Computed values

Compound	Space group	Method	Formation energy [eV/atom]
BaScPt3	P-3m1, #164	r2SCAN+rVV10	-0.9
GeSiB5	C2, #5	r²SCAN	0.0